- gas-phase reaction SiMeCl3 + NH3 → SiCl3(NH2) + CH4: transition-state theory on ωB97M-V//PBE0-D3(BJ) (remark: not checked against measurements; the barrier from the reactants' complex may be much higher) log10 of the rate per molecule in s⁻¹ under 100 Pa of the co-reactant (200 °C) -20.5, log10 of the rate per molecule in s⁻¹ under 100 Pa of the co-reactant (300 °C) -16.5, log10 of the rate per molecule in s⁻¹ under 100 Pa of the co-reactant (400 °C) -13.7
- gas-phase DEA reaction CCl3I + e⁻ → CCl3 + I⁻: CCSD(T)//ωB97X-D3(BJ) (remark: not checked against measurements) thermochemical threshold energy at 0 K -1.31 eV
- B-doped zinc-blende Ga0.75Sc0.25N (16.7% of cations replaced), relaxed lattice parameters and positions (zero stress), one Ga28Sc12B8N48 SQS, no configurational averaging: r²SCAN+rVV10 (remark: the same calculation in HSE06 missed its lab check) calculated band gap (counting any defect levels) 1.8 eV
- surface reaction SiI2N(C(CH3)(NCH3))(CH3)(ads) → SiIN(C(CH3)(NCH3))(CH3)(ads) + I(ads) on NiSi(111) (Ni/Si termination): r²SCAN+rVV10//rev-vdW-DF2 (remark: not checked against measurements) reaction energy (each species adsorbed separately) -0.50 eV
- step in which adsorbed (CH3)3CNH2 and adsorbed O react to give adsorbed (CH3)3CNH and adsorbed OH on Mo(110): harmonic transition-state theory on rev-vdW-DF2 (remark: this method missed its lab check on barriers) log10 of the backward rate constant in s⁻¹ (300 °C, per site at unit coverages) 7.5
- bare Ru(0001), reaction MeSH → SMe* + H* (by S-H scission; MeSH = methanethiol), 1.01 nm² cell: r²SCAN+rVV10 S-H distance at the transition state (a bond that the reaction breaks) 1.43 Å, lower bound on the transition state's imaginary frequency 132 cm-1, zero-point correction to the transition-state energy (relative to the separated reactants) 0.00 eV
- atomic C adsorbed on Ir(211) precovered with 3.7 O per nm², 1.09 nm² cell: rev-vdW-DF2 shortest bond from adsorbate C to surface Ir 2.00 Å
- gas-phase reaction Rh(MeCp)(chd) + NH3 → Rh(NH2)(chd) + MeCpH, chd: 1,3-cyclohexadiene: PBE0-D3(BJ) magnitude of the transition state's imaginary frequency 944 cm-1, N-H distance in the transition state (breaking bond) 1.451 Å, Rh-C distance in the transition state (breaking bond) 3.077 Å, C-H distance in the transition state (forming bond) 1.270 Å, Rh-N distance in the transition state (forming bond) 2.055 Å
- gas-phase dissociative ionization e⁻ + CoCp(CO)(N2) → Co(CO)(N2) + Cp⁺ + 2 e⁻: r²SCAN-D4//ωB97X-D3(BJ) (remark: not checked against measurements; a ground state's spin is unsure) thermochemical threshold energy at 0 K 11.47 eV
- H-covered Ge(001)-2×1, band of the symmetric Ge-H stretch of GeH2 bonded to two Ge (2 modes per cell) at the reacting site before the step H* + H* → H2(g) (with both atoms from the first of two neighbouring top atoms that aren't dimerised (GeH-H and GeH-H); each site atom also has an outer H), 2.6 nm² cell: DFT (PBEsol) mean length of the stretching bonds 1.549 Å
- step from cyclo[CH(O)CHCHCHCHCH]* and O* (initial state) to cyclo[CCHCH(O)CHCHCH]* and OH* (final state) on the Rh(211) facet: rev-vdW-DF2 C-H distance in the transition state (breaking bond) 1.42 Å, H-O distance in the transition state (forming bond) 1.21 Å, magnitude of the transition state's imaginary frequency (rigid slab) 1361 cm-1, net Bader charge on the adsorbate in the transition state -1.19 e, zero-point correction to the forward barrier -0.17 eV
- wurtzite Al0.67Sc0.33N containing 50 at.% gallium relative to total cations, relaxed lattice parameters and positions (zero stress), one Ga24Sc16Al8N48 SQS, no configurational averaging: r2SCAN meta-GGA longitudinal sound speed along c at open circuit 7.48 km/s
- hydroxyl-covered monoclinic HfO2(-111) with OH densities of 2.3 nm⁻² (terminal) and 2.3 nm⁻² (bridging), surface O atom (bonded to 3 Hf, and to Hf of the adsorbate; 1.4 Å below the adsorbate-free surface's top heavy atom) beside the adsorbed product of the step O-H* + O-Hf(C5H5)(NMe2)2* → (O)2Hf(C5H5)(NMe2)* + HNMe2 (earlier: HfCp(NMe2)3 binds at O-H and loses NMe2 as HNMe2), θ = 0.76 nm⁻²: PBEsol ΔSCF on r²SCAN+rVV10 geometries (remark: its lab check passed, but had no case like this; the product may have lower forms) core-level O 1s binding energy (from the vacuum level of the adsorbate-free surface, calibrated to one measured line) 535.44 eV, core-level O 1s binding-energy shift (relative to the substrate's own line) 0.10 eV
- a-SiO2 slab with 4.1 surface OH per nm², reaction O-H* + PCl3 → O-PCl2* + HCl, supercell area 1.45 nm², p_gas = 10 Pa: transition-state theory on ωB97M-V//r²SCAN+rVV10 (remark: r2SCAN+rVV10 missed its lab check on sticking probabilities; one patch of a glass that a learned potential made; the slab has a lower form) Arrhenius activation energy of the reaction from the adsorbed state (250 °C) 1.60 eV, log10 of the rate constant of the reaction from the adsorbed state in s⁻¹ (250 °C) -3.1, log10 of the reverse rate constant in s⁻¹ (250 °C) -2.3, log10 of the reaction probability per collision (250 °C) -13.7
- amorphous mixed oxide of indium, gallium and zinc in the atomic proportions 2:1:1, In atom (neighbours O at 2.11, 2.13, 2.16, 2.18 and 2.34 Å; nearest metal Zn at 2.96 Å; 2.08 Å from the defect) with the most spin in its sphere at an O vacancy (charge +1; the missing O was bonded to 3 In and 1 Zn; nearest metals In at 2.1 Å, Zn at 2.2 Å, In at 2.2 Å, In at 2.6 Å and Ga at 3.3 Å): LAK on r²SCAN geometries (remark: not checked against measurements; a learned potential made the glass; it may ionize in a larger cell; the isotropic part lacks core polarization; this form is never the stable one in HSE06) isotropic ¹¹⁵In hyperfine coupling 1571 MHz, principal ¹¹⁵In hyperfine value (smallest in size) 1522 MHz, principal ¹¹⁵In hyperfine value (middle in size) 1523 MHz, principal ¹¹⁵In hyperfine value (largest in size) 1669 MHz
- gaseous NbBr5: PBE0-D3(BJ) dipole moment 0.01 D, HOMO energy -8.23 eV, calculated HOMO-LUMO gap 3.97 eV, zero-point energy 11.9 kJ/mol, standard entropy at 298 K 443 J/(mol K)